Simulation summary

crystal & space group & system & method & remark & result \\
\hline
NiAs-type nickel monotelluride & - & -1.5% (0001) biaxial strain & PBEsol & - & density of states within about 0.2 eV of the Fermi level 0.587 states/eV per atom; mean Fermi velocity 4.989 10⁵ m/s; energy relative to the unstrained cell 5.239 meV/atom; mean in-plane stress, positive in tension -3.143 GPa \\
HfMo$_4$N$_5$ & C2/m & - & PBEsol & - & density of states within about 0.2 eV of the Fermi level 0.372 states/eV per atom \\
Pb$_4$SnSeTe$_4$ & P4mm & - & rev-vdW-DF2 & doubtful & density of states within about 0.2 eV of the Fermi level 0.463 states/eV per atom \\
PtSi (platinum monosilicide) & P2$_1$3 & - & vdW-DF-C09 & - & density of states within about 0.2 eV of the Fermi level 0.223 states/eV per atom \\
NiSi & Pmmn & - & PBEsol & - & density of states within about 0.2 eV of the Fermi level 0.292 states/eV per atom; mean Fermi velocity 5.691 10⁵ m/s \\
LiNbSe$_3$ & P4mm & - & PBE & doubtful: it relaxed to a cell whose proportions differ from the given one's by over 8% & density of states within about 0.2 eV of the Fermi level 0.129 states/eV per atom \\
HfCrN & Cmmm & shear strain of +3.38% between the [100] and [001] directions & LDA & - & density of states within about 0.2 eV of the Fermi level 0.900 states/eV per atom; largest spin moment on one atom 0.000 μB \\
AgGaSSe & - & sheet, on the lattice of InGaSSe & r2SCAN & - & density of states within about 0.2 eV of the Fermi level 0.575 states/eV per atom \\
SbGa2P2As & Imm2 & -3% biaxial strain in the (100) plane & PBEsol & - & density of states within about 0.2 eV of the Fermi level 0.189 states/eV per atom \\
C54 titanium disilicide & - & - & LAK & - & density of states within about 0.2 eV of the Fermi level 0.335 states/eV per atom \\
ZrNiCu & P-62m & +0.75% uniaxial strain parallel to [1-100] & PBE & - & density of states within about 0.2 eV of the Fermi level 0.741 states/eV per atom; energy relative to the unstrained cell 0.224 meV/atom; uniaxial stress, positive in tension 0.670 GPa \\
Ga$_3$NPAs & P3m1 & lattice parameters set to Al$_3$NPAs values & PBEsol & - & density of states within about 0.2 eV of the Fermi level 0.089 states/eV per atom \\
NiSe (nickel monoselenide) & P4$_2$/mmc & - & PBEsol & - & density of states within about 0.2 eV of the Fermi level 0.588 states/eV per atom; mean Fermi velocity 2.016 10⁵ m/s; shear modulus (Hill average) 12.49 GPa; Young's modulus (Hill average) 35.86 GPa; elastic constant C11 145.2 GPa; elastic constant C12 28.26 GPa \\
CdSnP$_2$ (cadmium tin diphosphide) & R3m & under uniaxial strain of -2.4% in the [1-100] direction, other dimensions fixed & PBEsol & - & density of states within about 0.2 eV of the Fermi level 0.130 states/eV per atom; energy relative to the unstrained cell 4.532 meV/atom; uniaxial stress, positive in tension -2.266 GPa \\
Hf3Zr2N5 & C2/m & -3% uniaxial strain along [100], other dimensions held & AM05 & - & density of states within about 0.2 eV of the Fermi level 0.303 states/eV per atom \\
V$_2$W$_3$C$_2$N$_3$ & Pm & +1.5% (001) biaxial strain & PBEsol & - & density of states within about 0.2 eV of the Fermi level 0.210 states/eV per atom \\